First-principles data

* bare monoclinic ZrO2(-111), surface Zr atom (bonded to 6 O, and to Cl of the adsorbate; 0.8 Å below the adsorbate-free surface's top heavy atom; one of 3 alike) beside the adsorbed product of the step SiCl3* → SiCl2* + Cl* (earlier: Si2Cl6 dissociates at its bond to SiCl3; SiCl3 = trichlorosilyl), coverage 0.75 per nm²: r²SCAN ΔSCF on r²SCAN+rVV10 geometries (remark: its lab check passed, but had no case like this; its calibration, in a metal, may not carry over; the product may have lower forms; less sure for a transition metal in a compound) Zr 3d5/2 binding energy (referenced to the vacuum level of the adsorbate-free surface, calibrated to one measured line) 186.61 eV